rVV10 run on CO2 [Pbcn], at 4.5 GPa finished: electron band mass = 0.80 mₑ
SG4 run on In4NP2As [Pm], -3% biaxial strain in the (100) plane finished: V/N = 22 Å^3/atom
GGA-PBEsol run on rhombohedral Mg4O7Zn3 [R-3m, no. 166], -2% (0001) biaxial strain finished: mh* (harmonic average over directions) = 1.161 mₑ, E_strained − E_unstrained = 9.206 meV/atom, half-trace of the in-plane stress tensor (compression negative) = -7.825 GPa
HSE run on orthorhombic CrPRu [Pnma, no. 62], at 5 gigapascals finished: calculated bandgap = 0.4 eV
optB88-vdW run on orthorhombic BRu [Immm, no. 71] finished: density of states within about 0.2 eV of the Fermi energy = 0.327 states/eV per atom, ⟨vF⟩ = 5.947 10⁵ m/s
GGA-PBEsol run on orthorhombic Fe5Ir [Amm2, no. 38] (remark: doubtful) finished: lattice constant a = 3.960 Å, b = 2.515 Å, lattice constant c = 12.98 Å, D_calc = 12.11 g/cm^3, average nearest-neighbor distance ⟨dNN⟩ = 2.429 Å
BLYP run on tetragonal CdTe [P42/mnm, no. 136], +3.38% [001]/[110] shear strain finished: electron band mass = 0.07 mₑ; vs experiment: unstrained CdTe (zincblende, F-43m): electron mass 0.11 m_e (300 K)
r²SCAN run on Au2AgSb [P4/mmm] finished: C44 = 13.16 GPa
GGA-PBEsol run on tetragonal Ge2Ni2U [I4/mmm, no. 139], biaxially strained by +3% in the (100) plane, cell otherwise fixed finished: average nearest-neighbor distance ⟨dNN⟩ = 2.520 Å, d_min(Ge–first shell) = 2.365 Å, longest Ge bond length in the first coordination shell = 2.520 Å
GGA-PBEsol run on hexagonal Mn3Se4 [P63/m, no. 176], ferromagnetic configuration finished: net magnetic moment μ = 1.2 μ_B/atom
HSE06+BSE run on trigonal F6MgZn2 [P-31m, no. 162] finished: electron–hole binding energy of the lowest direct excitonic state = 1.875 eV, lowest bright exciton energy = 5.790 eV, n_BSE(589 nm) = 1.501
r²SCAN run on orthorhombic AgAl4CoRu3 [Fmm2, no. 42] finished: net magnetic moment μ = 0.3 μ_B/atom